Simulation summary

* hexagonal ordered W$_{0.5}$Mo$_{0.5}$S$_2$ in P$\bar{6}$m2, neutral W$_{\mathrm{Mo}}$, 24-atom cell, from the pure elements: LDA (remark: doubtful: it includes the strain energy of another functional's geometry) formation energy 0.23 eV
* tetragonal YScInN$_3$ in I4mm, neutral V$_{\mathrm{N}}$ (next to 4 In, 1 Sc and 1 Y), 30-atom cell, from the pure elements: PBEsol formation energy 1.78 eV